Within r2SCAN, AgCa12Sr3 (space group P4/mmm, #123) is found to have an E_form of 0.03 eV per atom.
Within r2SCAN, LaO4PrRb2 (space group P2/m, #10) is found to have an E_form of -2.79 eV per atom.
Sc6Pd5Au (space group Cmmm) was studied in r2SCAN, where its E_form equals -0.90 eV per atom.
Au2PtSn3 (space group R-3c, #167) was studied in r2SCAN, where its E_form equals -0.27 eV per atom.
Within r2SCAN+rVV10, arsenic triiodide (space group P-31m, #162) is found to have an E_form of -0.19 eV per atom. Experiment gives AsI3 (D0_5, trigonal, R-3) a formation enthalpy of -58.2 kJ/mol (298 K).
Li4MnTiW2O12 (space group P1) was studied in r2SCAN+U, where its E_form equals -2.40 eV per atom.
Ge3O25P6Si2 (space group P-31c, #163) was studied in r2SCAN, where its E_form equals -2.33 eV per atom.
BaCl6Cu2Tl (space group C2/c, #15) was studied in r2SCAN+U+rVV10, where its E_form equals -1.40 eV per atom.
Within r2SCAN, CrHfNa2S4 (space group P2/m, #10) is found to have an E_form of -1.48 eV per atom.
Within r2SCAN, Bi2In8Sn3 (space group C2/m, #12) is found to have an E_form of 0.07 eV per atom.
Within r2SCAN, Ir3La6O (space group Cmc21, #36) is found to have an E_form of -1.19 eV per atom.
AgMg6Sr2Zn (space group R-3m, #166) was studied in r2SCAN, where its E_form equals -0.06 eV per atom.
α2-GaTi3 was studied in r2SCAN, where its E_form equals -0.35 eV per atom.
Within r2SCAN+rVV10, Sb2ScY (space group R-3m, #166) is found to have an E_form of -1.26 eV per atom.
Br3FrZn (space group C2/m, #12) was studied in r2SCAN+rVV10, where its E_form equals -1.46 eV per atom.
Within r2SCAN, Co9Si2Y (space group I41/amd, #141) is found to have an E_form of -0.22 eV per atom.
CuPtZr4 (space group I422, #97) was studied in r2SCAN, where its E_form equals -0.48 eV per atom.
B6Nb2Zr (space group P6/mmm, #191) was studied in r2SCAN, where its E_form equals -0.85 eV per atom.
Within r2SCAN+rVV10, Br6GaSnY (space group P42nm, #102) is found to have an E_form of -1.29 eV per atom.
CsTl2InCl4 (space group P2/m) was studied in r2SCAN+rVV10, where its E_form equals -1.38 eV per atom.
Within r2SCAN, Au5Ca4Y (space group P4/mmm, #123) is found to have an E_form of -0.84 eV per atom.
Ba4O12Ru3Sc (space group R-3m, #166) was studied in r2SCAN, where its E_form equals -2.41 eV per atom.
AlBa5O11Rh2 (space group Pnma, #62) was studied in r2SCAN, where its E_form equals -2.40 eV per atom.
Ba2O6PoSr (space group R-3, #148) was studied in r2SCAN, where its E_form equals -2.33 eV per atom.